According to GGA-PBE, Pb2TiSiO6 (P4/mmm) has an atomic volume of 11.5 Å³ per atom.
At the r²SCAN level, SnSi4CGe4 (R3m) (P = 1 GPa) shows a calculated energy band gap of 0.00 eV.
According to DFT-LDA, an atomically thin sheet of TiVSe2Te2 (in-plane strain: +2%, biaxial) (remark: doubtful) has an E_vac − E_F of 4.92 eV.
At the GGA-PBEsol level, Ti2VPt (Fm-3m) shows a net magnetization of 0.21 μ_B/atom.
At the SevenNet-0 (machine-learned potential) level, HfZr2Ti3N6 (P3m1) (-0.5% biaxial strain in the (11-20) plane) shows an atomic volume of 10.8 Å³ per atom.
According to GGA-PBE, RuIrSi4 (P4/mmm) (+1% biaxial strain in the (110) plane) has a relative change in the (110) interplanar spacing of -1.698 %.
According to HSEsol, MgTiGeO5 (Amm2) (biaxial ε_∥ = +3%, (100) plane) has a calculated min. direct gap of 4.146 eV.
According to PW91, InCuO (Cmme) (remark: doubtful: the average over energy may be far from the value at the Fermi level itself, and can even change the other way) has a DOS within ~0.4 eV of E_F of 0.158 states/eV per atom.
At the LAK level, AuScSbCl (R3m) (P = 1.5 GPa) shows an atomic volume of 26.2 Å³ per atom.
At the TASK level, cubic BaZrO3 (Pm-3m) (remark: doubtful) shows a hole effective mass m_h* harmonically averaged over directions of 1.271 mₑ.
According to DFT-LDA, HfSnO4 (Cmmm) (+1.6% biaxial strain in the (100) plane) has an atomic volume of 12.3 Å³ per atom.
According to GGA-PBEsol, Ta3NbN4O4 (Cm) (biaxial ε_∥ = +3%, (001) plane) has a calculated min. direct gap of 2.136 eV.
At the r²SCAN level, LiLa2FeO6 (R-3) shows a hole effective mass m_h* harmonically averaged over directions of 1.395 mₑ and a highest spin moment of any atom of 2.544 μ_B.
According to GGA-PBEsol, NbW2 (Fmmm) has a DOS within ~0.2 eV of E_F of 0.447 states/eV per atom, an average band velocity magnitude at E_F of 8.061 10⁵ m/s, a direction-averaged Drude plasma frequency of 7.365 eV and a directionally averaged resistivity–mean free path product of 8.277 10⁻¹⁶ Ω m².
According to r²SCAN, GaAlP2 (P3m1) has a Hill shear modulus of 53.20 GPa, a Hill-averaged Young's modulus of 133.1 GPa, an elastic constant C11 of 167.0 GPa, an elastic constant C12 of 57.55 GPa and an elastic constant C13 of 39.49 GPa.
At the GGA-PBE level, HfSiC2 (P63mc) shows a CBM effective mass of 0.51 mₑ.
At the PET-MAD-S 1.6 (machine-learned potential) level, Hf2Si3C4Ge (R3m) (remark: doubtful: it includes the strain energy of another functional's geometry) shows an E_f of -0.10 eV atom⁻¹.
At the HSE06@PBE level, SnHfSiO6 (P2) (at 4.5 GPa) shows a calculated energy band gap of 5.33 eV.
At the r²SCAN level, Sn2HfTiO6 (I4mm) shows a hole effective mass m_h* harmonically averaged over directions of 0.518 mₑ.
According to HSE, orthorhombic perovskite RbNbO3 (biaxial ε_∥ = -1.5%, (001) plane) has a calculated min. direct gap of 4.363 eV.
According to r²SCAN, YScTaNbO8 (P2) (-3.6% uniaxial strain along [001], other dimensions held) has a CBM effective mass of 2.28 mₑ.
At the GGA-PBE level, WMo (Cmmm) (biaxial ε_∥ = +2%, (001) plane) (remark: doubtful: the k-mesh, or the interpolation on it, may be too coarse) shows a DOS within ~0.2 eV of E_F of 0.542 states/eV per atom.
According to SCAN, In2B3N5 (Fmm2) (at 1.5 GPa) has a calculated energy band gap of 2.05 eV.
According to PET-MAD-S 1.6 (machine-learned potential), Pb2SbBr (P4/mmm) has an atomic volume of 33.3 Å³ per atom.
At the DFT-LDA level, 2H-PbI2 (biaxial ε_∥ = -1.2%, (0001) plane) shows a CBM effective mass of 0.27 mₑ.
At the GGA-PBEsol level, Mo2Ni3Ag3 (Pm) shows an atomic volume of 13.9 Å³ per atom.
According to PBE+U, Bi4CoAl7O18 (P2) has a highest spin moment of any atom of 0.000 μ_B.
According to GGA-PBEsol, W4N3 (I4/mmm) has an atomic volume of 11.0 Å³ per atom.
According to PET-OMAD-S (machine-learned potential), Sc2Ge2Te5 (P3m1) (P3m1 site ordering, fraction of unlike pairs = 36%) (remark: doubtful: it includes the strain energy of another functional's geometry) has a configurational energy relative to the ordered P-3m1 structure containing 29% unlike pairs of -5.244 meV per atom.
At the GGA-PBEsol level, NaCd13 (Fm-3c) shows a density ρ of 7.713 g cm⁻³, a mean nearest-neighbour (NN) spacing of 2.925 angstrom, a length of lattice vector a of 13.67 angstrom and an average Na-site bond length (24 nearest neighbors) of 3.962 angstrom.
According to PET-MAD-S 1.6 (machine-learned potential), BePbAs2 (R3m) has an elastic constant C44 of 29.48 GPa.
At the GGA-PBEsol level, RuCoSi2 (P21) (biaxial ε_∥ = -2%, (001) plane) shows a net magnetization of 0.00 μ_B/atom.